First-principles data

Q: What does r²SCAN give for BaZnAsF in P4/nmm (temperature: 480)?
A: The κL along c at 480 K (r2SCAN-BTE) is 1.95 W/mK.